DFT results

At the TPSS level, ordered PbS₀.₈Se₀.₂ in R3m (remark: doubtful: it includes the strain energy of another functional's geometry) shows a heat of formation of -0.43 eV per atom.
At the PBEsol level, Lu₃Sb₂S in P-3m1 shows a heat of formation of -1.30 eV per atom.
At the PBEsol level, GaAl2P2Sb in I-4m2 shows a heat of formation of -0.31 eV per atom.
At the SevenNet-l3i5 (machine-learned potential) level, Ni₂RhZr₃ in P4/mmm shows a heat of formation of -0.51 eV per atom.
At the rVV10 level, NbZrSe₄ in P2/m shows a heat of formation of -1.02 eV per atom.
According to MACE-MPA-0 (machine-learned potential), Ba4Hf3TiO12 in Amm2 has a heat of formation of -3.45 eV per atom.
At the r2SCAN level, TiMo2Ga in P4/mmm shows a heat of formation of -0.20 eV per atom.
At the HSE06 level, GaInZnTe₄ in I-4 shows a heat of formation of -0.50 eV per atom.
At the TPSS level, V₂NbTa₄ in Cmmm (remark: doubtful: it includes the strain energy of another functional's geometry) shows a heat of formation of 0.03 eV per atom.
According to HSE06, SnPt₂Au in P4/mmm has a heat of formation of -0.31 eV per atom.
According to r2SCAN, ZnCdMg₂SeS₃ in Cm has a heat of formation of -1.23 eV per atom.
At the r2SCAN+D3(BJ) level, diphosphorus trisulfide (P₂S₃) in P-1 shows a heat of formation of -0.24 eV per atom. Measurements on P2S3 (phase not stated) find a formation enthalpy of -19.2 kcal/mol (relative to white phosphorus).